DFT results

monoclinic Al4Cu3Pt2 (P2/m, No. 10), neutral boron at an interstitial site, 36-atom cell, from the pure elements by HSE06 (remark: doubtful: it includes the strain energy of another functional's geometry) -> energy of formation 0.92 eV